First-principles data

formula	system	functional	result
transition state (TS) of the reaction SiCl(CH3)3(g) + B(OH)(OSiH3)2(g) → Si(CH3)3(OB(OSiH3)2)(g) + HCl(g)	singlet path; second reactant: a molecular model of boron's hydroxyl; surface modeled: silica	ωB97X-D3(BJ)	length of the Si-Cl bond being cleaved 2.41 Å; Mayer bond order of the breaking Si–Cl bond 0.65; length of the H-O bond being cleaved 0.99 Å; Mayer bond order of the breaking H–O bond 0.78; forming Si–O bond length 2.12 Å; MBO of the forming Si–O bond 0.40
intermediate in the aqueous cleavage of the Si-Cl bond of Si(OSiH3)3-Cl (a cluster model of SiO2 with leftover Cl) by HF2⁻	3 further explicit waters, etchant at 1 mol/L, associative path; at this point: adduct	B3LYP-D4/C-PCM	length of the Si–Cl bond to the leaving group 2.391 Å; interatomic distance between Si and F in the new bond 1.735 Å; angle θ between the newly formed bond and the bond to the leaving group (LG) 179 °
complex formed between SiCl(CH3)3 and HOSiH2OSiH2OH in the gas phase before they react to yield Si(CH3)3(OSiH2OSiH2OH) and HCl	singlet; second reactant: a molecular model of a pair of neighbouring silanols; surface modeled: silica	ωB97X-D3(BJ)	scissile Si–Cl bond distance 2.12 Å; MBO of the Si–Cl bond that breaks in the reaction 0.92; scissile H–O bond distance 0.97 Å; MBO of the H–O bond that breaks in the reaction 0.91; d(Si–O) for the bond formed by the reaction 3.71 Å; Si-O Mayer bond order (bond formed by the reaction) 0.03
gaseous SiCl(NH2)⁻	doublet, anion of: amidochlorosilicon	ωB97X-D3(BJ)	r(Si-Cl) 2.307 Å; r(Si-N) 1.798 Å; angle Cl-Si-N 99 °
reactant complex of the gas-phase reaction HfCp2Cl2 + cyclo[OSiH2OSiH2] → Hf(OSiH2OSiH2Cl)Cp2Cl	singlet; second reactant: a molecular model of a siloxane ring of two Si; surface modeled: silica	ωB97X-D3(BJ)	d(Si–Cl) for the bond formed by the reaction 2.74 Å; Si-Cl Mayer bond order (bond formed by the reaction) 0.27
homogeneous gas reaction SiHCl3 + SiF2 → SiHCl2SiClF2 (bond insertion)	-	ωB97X-D3(BJ)	Si–Cl distance in the product (broken bond) 3.56 Å; Si-Cl Mayer BO (cleaved bond, product) 0.03; Si-Si distance (new bond in the product) 2.32 Å; Si-Si Mayer bond order (new bond in the product) 0.89; Si–Cl internuclear separation for the product's new bond 2.02 Å; Mayer bond order of the new Si-Cl bond in the product 1.24
TS for the homogeneous vapor-phase exchange of ligands that converts RhCl(PF3)2 and SiH2Cl2 into RhH(PF3)2 and SiHCl3	step 2 of the 2-step path with 2S+1 = 1	ωB97X-D3(BJ)	d(Si–Cl) for the bond formed by the reaction 2.21 Å; Si-Cl Mayer bond order (bond formed by the reaction) 0.78
gas-phase reaction SiCl3(CH2CH2CH3) + Si(NH2)(OSiH3)3 → Si(OSiH3)3(NHSiCl2(CH2CH2CH3)) + HCl	second reactant: a molecular model of an amino group on oxide; surface modeled: silicon oxynitride	ωB97X-D3(BJ)	first reactant's reacting Si–Cl bond length 2.04 Å; Si–Cl Mayer bond order in the first reactant (reacting bond) 1.20; net charge on the Si atom in reactant 1 by Hirshfeld partitioning 0.36 e; R_H–N (reacting bond in reactant 2) 1.01 Å; Mayer bond order of the second reactant's reacting hydrogen–nitrogen bond 0.93
prereaction complex for the ligand exchange TaCl5(g) + SiH3N(CH3)2(g) → Ta(N(CH3)2)Cl4(g) + SiH3Cl(g)	calculated as a singlet	ωB97X-D3(BJ)	d(Si–Cl) for the bond formed by the reaction 3.10 Å; Si-Cl Mayer bond order (bond formed by the reaction) 0.08
the gas-phase ligand exchange SiBr4 + SiH2Cl2 → SiBr3Cl + SiH2BrCl	-	ωB97X-D3(BJ)	distance between the newly bonded Si and Cl atoms in the first product 2.02 Å; Mayer bond order of the new Si-Cl bond in the first product 1.26; net atomic charge of Si in the first product by Hirshfeld partitioning 0.28 e; interatomic distance R(Si-Br) of the newly created bond in the second product 2.20 Å; Mayer's bond order for the new silicon-bromine bond in the second-listed product 1.18; Hirshfeld charge at the Si center of the second product 0.33 e
gas-phase reaction SiCl3(CH2CH2CH3) + SiF(OH)(OSiH3)2 → SiCl2(CH2CH2CH3)(OSiF(OSiH3)2) + HCl	second reactant: a molecular model of a silanol beside a fluoride; surface modeled: silica	ωB97X-D3(BJ)	first reactant's reacting Si–Cl bond length 2.04 Å; Si–Cl Mayer bond order in the first reactant (reacting bond) 1.20; net charge on the Si atom in reactant 1 by Hirshfeld partitioning 0.36 e; R_H–O (reacting bond in reactant 2) 0.96 Å; Mayer bond order of the second reactant's reacting hydrogen–oxygen bond 0.93
metathesis reaction SiCl4 + SiH2I2 → SiCl3I + SiH2ClI in the gas phase	-	ωB97X-D3(BJ)	first reactant's reacting Si–Cl bond length 2.02 Å; Si–Cl Mayer bond order in the first reactant (reacting bond) 1.25; net charge on the Si atom in reactant 1 by Hirshfeld partitioning 0.34 e; R_Si–I (reacting bond in reactant 2) 2.41 Å; Mayer bond order of the second reactant's reacting silicon–iodine bond 1.18; charge on the silicon centre in the second reactant by Hirshfeld partitioning 0.24 e